crystal & theory & remark & result \\
\hline
TiCl adsorbed on Si-terminated C49-TiSi2(021) (axes a < c < b) & rev-vdW-DF2 & this method missed its lab check & formation energy (against Ti(s), HCl(g) and H2(g)) -2.64 eV \\
*SiFCH₃ → *SiCH₃ + *F on NiSi₂(111) (Si-terminated) & RPBE//rev-vdW-DF2 & - & activation barrier from the adsorbed reactant 0.56 eV \\